We ran HSE06 on interstitial H near the interface of amorphous HfO2 on amorphous InGaZnO4 (5.8 Å into the amorphous InGaZnO4 from interface 1, bonded to 1 O at charge +1, bonded to 1 Ga + 1 In + 1 Zn at charge -1, Fermi level at the VBM of amorphous InGaZnO4, against H2 molecules) (remark: one site in one model; not checked against measurements) and found that its formation energy (charge +1) is -3.08 eV and its formation energy (charge -1) is 3.75 eV. When Rh_5/MgO(100) (clean surface) (most stable structure located, not reacted with the substrate) is calculated with r²SCAN+rVV10 (remark: this method missed its lab check), the binding energy per atom against isolated adatoms (positive if bound) is 1.94 eV, the energy to detach one atom as an isolated adatom is 3.24 eV, the energy per atom relative to the bulk metal is 2.33 eV, the binding energy per atom against free atoms (positive if bound) is 3.45 eV and the energy to split into adsorbed clusters of 3 and 2 atoms is 3.98 eV. When the reaction Rh(CH2CHCH2)(CO)2(g) + 1/2 H2(g) → Rh(s) + CH3CHCH2(g) + 2 CO(g) is calculated with ωB97M-V with measured sublimation enthalpies (remark: this method missed its lab check), the reaction enthalpy at 298 K is -0.48 eV. We ran r2SCAN on an O atom (bonded to 3 In and 1 Ga; 2.92 Å from the defect) at interstitial H (charge -1; as a hydroxyl; nearest metals Zn at 2.3 Å, In at 2.6 Å, In at 2.7 Å, In at 3.0 Å and In at 3.0 Å) in amorphous In-Ga-Zn-O (In:Ga:Zn = 2:1:1) (remark: not checked against measurements; a learned potential made the glass; it may ionize in a larger cell; metals trap two of the electrons, and in HSE06 such forms are almost never as stable as charge +1; without the cell's charged background, about 0.2 eV higher per unit of positive charge; with the core hole its sign may differ) and found that its initial-state O 1s binding-energy shift (relative to its element's mean in the defect-free film) is 0.37 eV and its initial-state O 1s binding-energy shift (relative to the same atom without the defect) is 0.15 eV.